AlN in P42/mnm, -1.5% uniaxial strain along [110] | SCAN | energy relative to the unstrained cell: 2.472 meV/atom | uniaxial stress, positive in tension: -4.793 GPa